Calculated properties

| crystal | space group | theory | result |
|---|---|---|---|
| Pt6Ge3Si | C2/m | r2SCAN | a 12.30 Å; length of lattice vector b 3.362 Å; c lattice constant 7.659 Å |
| BaSrO2 | P4/mmm | HSE06 | a 3.793 Å; c lattice constant 5.358 Å; mass per unit volume 5.536 g/cc; average nearest-neighbour interatomic distance 2.679 Å; mean bond length at the O site for 6-fold coordination 2.681 Å |